Simulation summary

| crystal | symmetry | theory | highest spin magnetic moment among all atomic sites [μ_B] |
|---|---|---|---|
| V2NiBaO7 | Pmmn | PBE+U | 1.790 |